DFT results

According to DFT (PBEsol), the band of the antisymmetric C-H stretch of CH3 bonded to N (the higher in wavenumber of 2 such; one mode per cell) at the reacting site after the step O-HfCl3* + MeNH2 → O-HfCl2(NHMe)* + HCl (earlier: HfCl4 binds at O-H and loses Cl as HCl) on (101)-oriented alpha-cristobalite SiO2 with 4.9 Q3 Si-OH surface sites per nm² (cell covering 1.6 square nanometres) (remark: such values missed their lab check in r2SCAN+rVV10; another conformer than in r2SCAN+rVV10; the product may have lower forms) has a harmonic frequency ω of 3043 1/cm.

According to r²SCAN on HSE06 geometries, Zn(Ga)-Fe(Ga) in beta-gallium oxide (charge -1, spin 5/2, on the Ga site with 4 O at a mean 1.84 Å and the Ga site with 6 O at a mean 2.00 Å, about C1 symmetry, nucleus: O with 2 Ga at 1.83 Å and 1 Fe at 1.97 Å, 1.97 Å from the atom with the most spin) has a ¹⁷O nuclear quadrupole coupling e²Qq/h of 5.75 MHz and an integrated spin magnetization in the atom's Voronoi volume of 0.114 electrons.

According to r²SCAN+rVV10, an S vacancy with added 2 H near the interface of amorphous SiO2 on monolayer MoS2 (1.5 Å into the monolayer MoS2 from interface 1) (remark: one site in one model; not checked against measurements) has a passivation energy relative to molecular H2, EF at mid-gap of single-layer MoS2, negative when exothermic of -0.27 eV.

At the DFT (r2SCAN) level, Ta(i) in monoclinic hafnium oxide in P21/c (in the q = +3 charge state) (remark: such values missed their lab check, which had only other elements; the ground state's spin is unsure; the frozen core may make Hf's shifts 10 to 20% too large) shows an initial-state Hf 4f BE shift vs. pristine bulk (one atom, 2.5 Å from defect center) of -0.27 eV, a hafnium 4f initial-state core-level shift (CLS) in binding energy with respect to the pristine crystal, for the one atom with the lower value among 2 inequivalent types 2.9 Å from the center of the defect of 0.51 eV, a Hf 4f BE(defective) − BE(pristine), initial state only, single atom, higher-valued of 2 kinds of site at 2.9 Å from the defect centre of 0.68 eV, an initial-state Hf 4f BE shift vs. pristine bulk (one atom, 3.0 Å from defect center) of 0.56 eV, an initial-state Hf 4f BE shift vs. pristine bulk (one atom, 3.1 Å from defect center) of 0.48 eV and an initial-state Hf 4f BE shift vs. pristine bulk (one atom, 3.3 Å from defect center) of 0.71 eV.